[HSE06+D3] CBrN in P4/nmm, No. 129: calculated direct band gap = 6.761 eV
[r2SCANh] monoclinic tetrathiafulvalene (C6H4S4): calculated direct band gap = 2.067 eV
[PBEsol] PbCdSTe in R3m, No. 160, +3% equibiaxial strain in (0001) (remark: doubtful: the gap is so narrow that the bands may be crossed or inverted): calculated direct band gap = 0.442 eV
[HSE06] table salt (NaCl) in R3m, No. 160, -1.5% equibiaxial strain in (11-20): calculated direct band gap = 6.197 eV; vs observed: unstrained NaCl (Fm-3m): band gap 8.97 eV